compound	space group	system	theory	remark	result
RuCu5	C2/m	-	r²SCAN	-	density of electronic states g(E) within roughly 0.2 eV on either side of the Fermi level 0.450 states/eV per atom
Ca₂Ir₃Si	R3̄m, no. 166	neutral Ir vacancy, 24-atom supercell, referenced to the pure elements	HSE06	doubtful: it includes the strain energy of another functional's geometry	formation energy E_f 1.4 eV